Computed values

Within r2SCAN, the Nb-V-Pt compound NbV₂Pt₈ [C2/m] is found to have a density of states at the Fermi level with spin-orbit coupling of 0.73 per eV per atom and a cohesive energy including spin-orbit coupling of 5.73 eV per atom. the zinc rhodium telluride ZnRh₂Te₄ [Fd-3m] was studied in r2SCAN+rVV10, where its density of states at the Fermi level with spin-orbit coupling equals 0.22 per eV per atom. the rubidium uranium neptunium oxide Rb₂U₃NpO₁₂ [R-3m] was studied in r2SCAN, where its density of states at the Fermi level with spin-orbit coupling equals 0.62 per eV per atom. Within r2SCAN, the Ta-Nb-Al compound TaNb₂Al₂ [P4/mbm] is found to have a density of states at the Fermi level with spin-orbit coupling of 0.34 per eV per atom and a cohesive energy including spin-orbit coupling of 5.83 eV per atom. Within r2SCAN, the lanthanum iridium germanide La₄Ir₃Ge [Pmm2] is found to have a density of states at the Fermi level with spin-orbit coupling of 0.52 per eV per atom. HfMn2Pt9 [P4/mmm] was studied in r2SCAN, where its density of states at the Fermi level with spin-orbit coupling equals 0.74 per eV per atom and its cohesive energy including spin-orbit coupling equals 5.60 eV per atom. Within r2SCAN+rVV10, the strontium yttrium antimonide SrYSb [I4/mmm] is found to have a density of states at the Fermi level with spin-orbit coupling of 0.59 per eV per atom. Within r2SCAN, ordered Hf₀.₂Zr₀.₈Co [P4/mmm] is found to have a density of states at the Fermi level with spin-orbit coupling of 0.50 per eV per atom and a cohesive energy including spin-orbit coupling of 5.49 eV per atom.